Simulation summary

With HSE06 with spin–orbit coupling, we obtain for holes in Sb2TeSe2 in R-3m a thermopower at 300 K for a doping level of 1e+18 cm⁻³ of 416 μV/K, a thermopower at 300 K for a doping level of 1e+19 cm⁻³ of 261 μV/K, a thermopower at 300 K for a doping level of 1e+20 cm⁻³ of 166 μV/K and a thermopower at 300 K for a doping level of 1e+21 cm⁻³ of 38 μV/K. Calculations on electrons in Sb4Se3 in R-3m with HSE06 with spin–orbit coupling yield a thermopower at 300 K for a doping level of 1e+18 cm⁻³ of 30 μV/K, a thermopower at 300 K for a doping level of 1e+19 cm⁻³ of -130 μV/K, a thermopower at 300 K for a doping level of 1e+20 cm⁻³ of -103 μV/K and a thermopower at 300 K for a doping level of 1e+21 cm⁻³ of -24 μV/K. With r²SCAN with spin–orbit coupling, we obtain for electrons in PrBi2O4I in P4/mmm a thermopower at 300 K for a doping level of 1e+18 cm⁻³ of -335 μV/K, a thermopower at 300 K for a doping level of 1e+19 cm⁻³ of -154 μV/K and a thermopower at 300 K for a doping level of 1e+20 cm⁻³ of -44 μV/K. With r²SCAN with spin–orbit coupling, we obtain for CB electrons in Si2Se in Cmcm, No. 63 (remark: The undoped crystal's own electrons and holes change the coefficient by 10 μV/K or more up to 10¹⁹ per cm³ at 300 K, up to 10¹⁹ at 600 K and up to 10²⁰ at 900 K, and the second set's often at heavier doping and lower temperature too. Those values hang on the gap, and on giving electrons and holes the same relaxation time. r2SCAN usually makes a gap too narrow. HSE06 gives these bands a gap of 0.50 eV) a thermopower at 300 K for a doping level of 1e+18 cm⁻³ of -59 μV/K, a thermopower at 300 K for a doping level of 1e+19 cm⁻³ of -197 μV/K and a thermopower at 300 K for a doping level of 1e+20 cm⁻³ of -77 μV/K. With HSE06 with spin–orbit coupling, we obtain for CB electrons in cubic strontium magnesium tungstate a thermopower at 300 K for a doping level of 1e+18 cm⁻³ of -714 μV/K, a thermopower at 300 K for a doping level of 1e+19 cm⁻³ of -516 μV/K, a thermopower at 300 K for a doping level of 1e+20 cm⁻³ of -318 μV/K and a thermopower at 300 K for a doping level of 1e+21 cm⁻³ of -129 μV/K. Calculations on CB electrons in strontium scandium oxide (Sr3Sc2O6) in I4/mmm, No. 139 with r²SCAN with spin–orbit coupling yield a thermopower at 300 K for a doping level of 1e+18 cm⁻³ of -564 μV/K, a thermopower at 300 K for a doping level of 1e+19 cm⁻³ of -366 μV/K, a thermopower at 300 K for a doping level of 1e+20 cm⁻³ of -169 μV/K and a thermopower at 300 K for a doping level of 1e+21 cm⁻³ of -27 μV/K. With HSE06 with spin–orbit coupling, we obtain for mobile holes (h⁺) in calcium zirconium titanium oxide (Ca2ZrTiO6) in P21/c, No. 14 a thermopower at 300 K for a doping level of 1e+18 cm⁻³ of 660 μV/K, a thermopower at 300 K for a doping level of 1e+19 cm⁻³ of 464 μV/K, a thermopower at 300 K for a doping level of 1e+20 cm⁻³ of 283 μV/K and a thermopower at 300 K for a doping level of 1e+21 cm⁻³ of 160 μV/K. Calculations on CB electrons in beryllium diphosphide in P21/c, No. 14 with r²SCAN with spin–orbit coupling yield a thermopower at 300 K for a doping level of 1e+18 cm⁻³ of -512 μV/K, a thermopower at 300 K for a doping level of 1e+19 cm⁻³ of -316 μV/K, a thermopower at 300 K for a doping level of 1e+20 cm⁻³ of -137 μV/K and a thermopower at 300 K for a doping level of 1e+21 cm⁻³ of -40 μV/K. With r²SCAN with spin–orbit coupling, we obtain for mobile holes (h⁺) in half-Heusler ScPdBi (remark: The undoped crystal's own electrons and holes change the coefficient by 10 μV/K or more up to 10¹⁹ per cm³ at 300 K, up to 10²⁰ at 600 K and up to 10²⁰ at 900 K, and the second set's often at heavier doping and lower temperature too. Those values hang on the gap, and on giving electrons and holes the same relaxation time. HSE06 gives these bands a gap of 0.24 eV) a thermopower at 300 K for a doping level of 1e+18 cm⁻³ of 162 μV/K, a thermopower at 300 K for a doping level of 1e+19 cm⁻³ of 246 μV/K, a thermopower at 300 K for a doping level of 1e+20 cm⁻³ of 99 μV/K and a thermopower at 300 K for a doping level of 1e+21 cm⁻³ of 26 μV/K. With r²SCAN with spin–orbit coupling, we obtain for CB electrons in cubic cesium lead fluoride a thermopower at 300 K for a doping level of 1e+18 cm⁻³ of -371 μV/K, a thermopower at 300 K for a doping level of 1e+19 cm⁻³ of -185 μV/K and a thermopower at 300 K for a doping level of 1e+20 cm⁻³ of -57 μV/K. Calculations on holes in RbMnO4 in Pnma with r²SCAN with spin–orbit coupling (remark: The holes are so heavy that they may hop rather than move in bands, which the calculation assumes) yield a thermopower at 300 K for a doping level of 1e+18 cm⁻³ of 752 μV/K, a thermopower at 300 K for a doping level of 1e+19 cm⁻³ of 554 μV/K, a thermopower at 300 K for a doping level of 1e+20 cm⁻³ of 356 μV/K and a thermopower at 300 K for a doping level of 1e+21 cm⁻³ of 162 μV/K. With HSE06 with spin–orbit coupling, we obtain for mobile holes (h⁺) in Cs2NaAsO4 in P21/m, No. 11 (remark: The holes are so heavy that they may hop rather than move in bands, which the calculation assumes) a thermopower at 300 K for a doping level of 1e+18 cm⁻³ of 762 μV/K, a thermopower at 300 K for a doping level of 1e+19 cm⁻³ of 563 μV/K, a thermopower at 300 K for a doping level of 1e+20 cm⁻³ of 366 μV/K and a thermopower at 300 K for a doping level of 1e+21 cm⁻³ of 180 μV/K. With HSE06 with spin–orbit coupling, we obtain for CB electrons in hafnium zirconium sulfide (HfZr3S8) in R-3m, No. 166 a thermopower at 300 K for a doping level of 1e+18 cm⁻³ of -528 μV/K, a thermopower at 300 K for a doping level of 1e+19 cm⁻³ of -335 μV/K, a thermopower at 300 K for a doping level of 1e+20 cm⁻³ of -163 μV/K and a thermopower at 300 K for a doping level of 1e+21 cm⁻³ of -46 μV/K. Calculations on electrons in BaLaAgSe3 in Cmcm with HSE06 with spin–orbit coupling yield a thermopower at 300 K for a doping level of 1e+18 cm⁻³ of -451 μV/K, a thermopower at 300 K for a doping level of 1e+19 cm⁻³ of -256 μV/K, a thermopower at 300 K for a doping level of 1e+20 cm⁻³ of -93 μV/K and a thermopower at 300 K for a doping level of 1e+21 cm⁻³ of -25 μV/K. Calculations on CB electrons in arsenolamprite (arsenic) with HSE06 with spin–orbit coupling yield a thermopower at 300 K for a doping level of 1e+18 cm⁻³ of -339 μV/K, a thermopower at 300 K for a doping level of 1e+19 cm⁻³ of -158 μV/K, a thermopower at 300 K for a doping level of 1e+20 cm⁻³ of -60 μV/K and a thermopower at 300 K for a doping level of 1e+21 cm⁻³ of -37 μV/K. Calculations on mobile holes (h⁺) in alpha-Bi(SeO3)Cl with r²SCAN with spin–orbit coupling (remark: The holes are so heavy that they may hop rather than move in bands, which the calculation assumes) yield a thermopower at 300 K for a doping level of 1e+18 cm⁻³ of 751 μV/K, a thermopower at 300 K for a doping level of 1e+19 cm⁻³ of 553 μV/K, a thermopower at 300 K for a doping level of 1e+20 cm⁻³ of 356 μV/K and a thermopower at 300 K for a doping level of 1e+21 cm⁻³ of 167 μV/K.